{"formula": "atomic N adsorbed on W(110), with half a layer of O in threefold hollows (2×1)", "case": "adsorbate loading of 0.88 per nm²", "xc": "vdW-DF2", "remark": "a bond of the surface opens", "shortest N-W bond length between adsorbate and surface [Å]": 1.98}
{"formula": "NEt3 adsorbed on bare monoclinic WO3(001)", "case": "intact molecule, surface coverage 0.92 nm^-2", "xc": "r²SCAN+rVV10", "shortest N-W bond length between adsorbate and surface [Å]": 2.69, "largest-magnitude change in C-N bond length on adsorption (signed) [Å]": 0.043, "largest-magnitude change in C-H bond length on adsorption (signed) [Å]": -0.024}
{"formula": "NH3 adsorbed on bare tetragonal W2N(001), of the β-Mo2N type", "case": "coverage 0.68 per nm², intact", "xc": "vdW-DF2", "remark": "the surface is metastable, as it has a lower form", "shortest N-W bond length between adsorbate and surface [Å]": 2.31}